With PBE, we obtain for tetragonal ordered Cs₀.₂Rb₀.₈Au (I4/m) a net magnetization of 0.00 Bohr magnetons per atom.
With r²SCAN, we obtain for tetragonal EuSi(PO₄)₂ (P4̄) (remark: the magnetic order is undecided) a net magnetization of 0.58 Bohr magnetons per atom.
Calculations on tetragonal potassium strontium cobalt oxide K₃SrCo₄O₈ (P4̄) with r2SCAN+U yield a net magnetization of 0.06 Bohr magnetons per atom.
With r²SCAN, we obtain for orthorhombic vanadium oxide VO (Pbcm) a net magnetization of 0.00 Bohr magnetons per atom.
Calculations on trigonal aluminum chromium sulfide Al₂Cr₂S₅ (P3̄m1) with r²SCAN yield a net magnetization of 0.00 Bohr magnetons per atom.
Calculations on Gd3TlC (Pm-3m) with r²SCAN yield a net magnetization of 0.00 Bohr magnetons per atom.
Calculations on rhombohedral potassium chromium fluoride K₃Cr₄F₁₂ (R3̄) with HSE06+D3 yield a net magnetization of 0.00 Bohr magnetons per atom.
With r²SCAN, we obtain for tetragonal Tl(PF₆)Ar₂ (P4/mbm) a net magnetization of 0.00 Bohr magnetons per atom.
Calculations on orthorhombic zirconium germanide ZrGe (Pnma) with r²SCAN yield a net magnetization of 0.00 Bohr magnetons per atom.
With r²SCAN, we obtain for tetragonal gadolinium copper indium hydride Gd₂Cu₂InH₂ (P4/mbm) a net magnetization of 0.00 Bohr magnetons per atom.
Calculations on W2MnFe3 (P63/mmc) with r²SCAN yield a net magnetization of 0.35 Bohr magnetons per atom.
With HSE06, we obtain for orthorhombic ordered CsI₀.₈Br₀.₂ (Cmmm) a net magnetization of 0.00 Bohr magnetons per atom.
Calculations on rhombohedral manganese vanadium selenide MnVSe₂ (R3̄m) with r²SCAN yield a net magnetization of 0.00 Bohr magnetons per atom.
With PBE, we obtain for hexagonal Cs₃K₄AsTe₂ (P6₃/mmc) a net magnetization of 0.00 Bohr magnetons per atom.
Calculations on monoclinic cesium uranium vanadium oxide CsUVO₆ (P2₁/c) with r²SCAN yield a net magnetization of 0.00 Bohr magnetons per atom.
With r²SCAN, we obtain for Co2Ni2Be3Si (R-3m) a net magnetization of 0.00 Bohr magnetons per atom.